## o-Hf0.5Zr0.5O2 layer with TiN(111) contacts on both sides and a surplus of 5.6 O atoms per nm², model's 28 Zr atoms bonded to seven O in the orthorhombic Hf0.5Zr0.5O2 in a stack
PBEsol on r2SCAN geometries results
remark: atoms' shifts narrowly missed their lab check; one small model of the interface; the oxide has a head-to-head domain wall; the shift's zero is unsure by a few tenths of an eV
mean initial-state Zr 3d binding-energy shift (relative to the mean line 3 to 5.5 Å from the metal in the orthorhombic Hf0.5Zr0.5O2): -0.07 eV
lowest initial-state Zr 3d binding-energy shift (relative to the mean line 3 to 5.5 Å from the metal in the orthorhombic Hf0.5Zr0.5O2): -0.50 eV
highest initial-state Zr 3d binding-energy shift (relative to the mean line 3 to 5.5 Å from the metal in the orthorhombic Hf0.5Zr0.5O2): 0.12 eV

## Pt(111)/a-ZrO2/Pt(111), model's 2 Zr atoms bonded to five O and two Pt in the amorphous ZrO2 in a stack
PBEsol on r2SCAN geometries results
remark: atoms' shifts narrowly missed their lab check; one small model of the interface; the shift's zero is unsure by a few tenths of an eV
mean Zr 3d binding energy shift in the initial-state approximation, relative to the average binding energy in amorphous ZrO2 at 3–5.5 Å from the metal: 0.03 eV
min. initial-state Zr 3d BE shift vs. the mean BE in a-ZrO2, 3–5.5 Å from the metal: -0.11 eV
maximum initial-state Zr 3d binding energy minus the mean value in the amorphous ZrO2 layer 3–5.5 Å from the metal: 0.17 eV